Calculated properties

Within r2SCAN+D3(BJ), ordered GeS₀.₅Te₁.₅ [Cm, #8] (at the lattice parameters of Si₂STe₃) is found to have a lowest optical phonon at the zone centre (negative if imaginary) of 49.05 cm⁻¹.

Within PET-OMat-S (machine-learned potential), Mo₃Co₃Al₂ [R32, #155] (at 12 GPa) is found to have a volume of 12.8 Å³/atom.

Within DFT-r2SCAN, Mn₂RhB₂ [Cmmm, #65] (remark: without LO-TO splitting) is found to have a top optical phonon of 788 cm-1.

Within DFT-r2SCAN, Zn3Al2 [I4/mmm] is found to have an energy of formation of 0.04 eV/atom.

CoSn₂I₆ [C2/m, #12] (at the lattice parameters of CoPb₂I₆) was studied in rVV10, where its lowest optical phonon at the zone centre (negative if imaginary) equals 14.44 cm⁻¹.

LiCaP [P6̄2m, #189] was studied in SCAN, where its computed smallest direct gap equals 1.789 eV.

LaIn2O4I [P4/mmm] was studied in B3LYP+SOC, where its computed band gap equals 0.72 eV.

SiGeN₂O [P1, #1] (+0.75% biaxial strain parallel to (001)) was studied in DFT-PBEsol (remark: without LO-TO splitting), where its top optical phonon equals 931 cm-1.

Within HSE12s, B20 CoSi [P213] (+2.4% uniaxial strain along [110]) is found to have a volume of 10.3 Å³/atom.

InSc3O6 [R-3] was studied in DFT-PBEsol, where its energy of formation equals -3.04 eV/atom.

In₄Ga₃P₃As₄ [R3m, #160] (+1.5% axial strain in the [0001] direction) was studied in DFT-r2SCAN, where its volume equals 25.1 Å³/atom.

HfPtO₄ [I4₁md, #109] (at the lattice parameters of GePtO₄) was studied in HSEsol, where its lowest optical phonon at the zone centre (negative if imaginary) equals -211.1 cm⁻¹.

Within HSEsol, MgBePb₂P₄ [I4̄, #82] is found to have a computed smallest direct gap of 0.842 eV.

Within PBEsol+D3(BJ), CaMgGe [F4̄3m, #216] is found to have a hole mass (harmonic mean over directions) of 0.903 m_e.

Within HSE06+D3(BJ), Ca2SCl2 [R-3m] is found to have a computed band gap of 4.88 eV.

When As2O3 (monoclinic, P21/c) is measured, the band gap is 4.0 eV. As2O3 [P31c] was studied in HISS, where its computed smallest direct gap equals 4.662 eV.